First-principles data

According to r2SCAN, for the best-conducting or the mean polarisation, NbGeSb (P4/nmm) (wavelength: 633, thickness: 10) has an energy of the first plasmon for the polarisation of highest conductivity or averaged over polarisations of 18.74 eV.

According to r2SCAN, for the best-conducting or the mean polarisation, Li2Cd3 (P4/mbm) has an energy of the first plasmon for the polarisation of highest conductivity or averaged over polarisations of 8.46 eV.

According to r2SCAN, for the best-conducting or the mean polarisation, Sc2Pt3In (P-3m1) (remark: above a zero of ε1 at 2.56 eV that is too damped to count) has an energy of the first plasmon for the polarisation of highest conductivity or averaged over polarisations of 12.70 eV.

At the PBEsol, for the best-conducting or the mean polarisation level, Li2MgCd2Ga (Pmma) (wavelength: 250, thickness: 10) shows an energy of the first plasmon for the polarisation of highest conductivity or averaged over polarisations of 10.10 eV.

According to r2SCAN, for the best-conducting or the mean polarisation, SrMgHg2 (P4/mmm) has an energy of the first plasmon for the polarisation of highest conductivity or averaged over polarisations of 7.30 eV.

According to r2SCAN, for the best-conducting or the mean polarisation, AgBr8 (C2/m) has an energy of the first plasmon for the polarisation of highest conductivity or averaged over polarisations of 1.27 eV.

At the PBEsol, for the best-conducting or the mean polarisation level, Na3Cu4S4 (P2/m) (wavelength: 633, thickness: 10) shows an energy of the first plasmon for the polarisation of highest conductivity or averaged over polarisations of 1.58 eV.

According to r2SCAN, for the best-conducting or the mean polarisation, MgPdP (F-43m) has an energy of the first plasmon for the polarisation of highest conductivity or averaged over polarisations of 2.20 eV.

According to r2SCAN, for the best-conducting or the mean polarisation, Na7CdPb (F222) has an energy of the first plasmon for the polarisation of highest conductivity or averaged over polarisations of 7.40 eV.

According to r2SCAN, for the best-conducting or the mean polarisation, Zr2VRe3 (R-3m) (wavelength: 633, thickness: 10) has an energy of the first plasmon for the polarisation of highest conductivity or averaged over polarisations of 10.42 eV.

At the PBEsol, for the best-conducting or the mean polarisation level, KNi2In9 (P6/mmm) (wavelength: 633, thickness: 10) shows an energy of the first plasmon for the polarisation of highest conductivity or averaged over polarisations of 11.19 eV.

At the r2SCAN+rVV10, for the best-conducting or the mean polarisation level, Sc3In2Se4 (P-3m1) shows an energy of the first plasmon for the polarisation of highest conductivity or averaged over polarisations of 17.17 eV.